First-principles data

- Co3Zn (space group R-3m), (10-10) surface, 5.8 Å film: HSE06 hybrid DFT work function Φ 4.15 eV
- orthorhombic Ti3NSe (space group Cmcm), (110) facet, film thickness 12.2 Å: HSE06 hybrid DFT DOS within ~0.2 eV of E_F 0.371 states/eV per atom
- Sn2S3Te (space group C2/m), sheet, 2 layers: HSE06+D3 cleavage energy E_cl 0.22 J m-2
- rhombohedral ScCrS3 (space group R-3), neutral scandium antisite on the chromium site (Sc(Cr)), 30-atom supercell, referenced to the pure elements: MACE-MPA-0 (machine-learned potential) defect formation enthalpy ΔH_f -2.88 eV